RPBE gives Mo solute at the (11-23)[1-100] symmetrical tilt grain boundary in hcp Ru (one impurity atom per 0.83 nm²) (remark: the same calculation in r2SCAN missed its lab check) a solute segregation energy to the lowest-energy site from a substitutional site in bulk Ru (negative if bound) of -0.30 eV.